[HSE06 on r²SCAN geometries] InAs [F-43m], antiphase boundary on (110), after sliding sideways from the ideal structure, under 3% compressive strain along the plane's normal, counting the work against that constant stress, repeated every 30 Å (remark: not checked against measurements; the cell has little or no gap; a shift away from the gap comes only from the repetition): calculated narrowing of the energy gap Eg = 0.229 eV, ΔEv relative to the perfect crystal = 0.251 eV, conduction band offset relative to the perfect crystal (positive upward) = 0.022 eV
[r2SCAN] ZnS [#216], APB on (110), 31 Å between successive planar defects, 2% biaxial in-plane compression, following lateral sliding out of the ideal configuration (remark: not checked against measurements): calculated narrowing of the energy gap Eg = 1.734 eV, ΔEv relative to the perfect crystal = 1.013 eV, conduction band offset relative to the perfect crystal (positive upward) = -0.720 eV
[HSE06 on r²SCAN geometries] CdTe [#216], APB on (110), after in-plane rigid-body translation from the ideal structure, 3% tensile strain normal to the plane, including work against the constant stress, fault spacing 31 Å (remark: not checked against measurements): calculated narrowing of the energy gap Eg = 0.617 eV, ΔEv relative to the perfect crystal = 0.451 eV, conduction band offset relative to the perfect crystal (positive upward) = -0.167 eV, calculated energy gap Eg of the pristine crystal (no fault) = 1.351 eV
[HSE06 on r²SCAN geometries] ZnO [#186], extrinsic stacking fault (ESF) on (0001), with a periodicity of 50 Å (remark: may be wrong, to judge by measurements): calculated narrowing of the energy gap Eg = 0.108 eV, ΔEv relative to the perfect crystal = 0.060 eV, conduction band offset relative to the perfect crystal (positive upward) = -0.048 eV
[HSE06 on r²SCAN geometries] Si [#227], coherent (111) twin boundary, with a periodicity of 34 Å (remark: not checked against measurements; a shift away from the gap comes only from the repetition): calculated narrowing of the energy gap Eg = -0.013 eV, ΔEv relative to the perfect crystal = 0.028 eV, conduction band offset relative to the perfect crystal (positive upward) = 0.041 eV
[r2SCAN] GaP [#216], APB on (110), with in-plane displacement from the ideal configuration, normal strain ε⊥ = −3%, including work against constant σ⊥, fault repeat distance 28 Å (remark: not checked against measurements): calculated narrowing of the energy gap Eg = 0.443 eV, ΔEv relative to the perfect crystal = 0.338 eV, conduction band offset relative to the perfect crystal (positive upward) = -0.105 eV
[HSE06 on r²SCAN geometries] AlN [#186], I1 stacking fault on (0001), ε⊥ = +3% (tension positive), energies as enthalpies at the resulting constant normal stress, period 49 Å (remark: not checked against measurements): calculated narrowing of the energy gap Eg = 0.077 eV, ΔEv relative to the perfect crystal = 0.052 eV, conduction band offset relative to the perfect crystal (positive upward) = -0.025 eV, calculated energy gap Eg of the pristine crystal (no fault) = 5.416 eV
[r2SCAN] ZnSe [F-43m], inclusion of four hexagonally stacked layers on (111), both faces together, repeated every 52 Å (remark: not checked against measurements; a shift away from the gap comes only from the repetition): calculated narrowing of the energy gap Eg = -0.005 eV, ΔEv relative to the perfect crystal = 0.010 eV, conduction band offset relative to the perfect crystal (positive upward) = 0.016 eV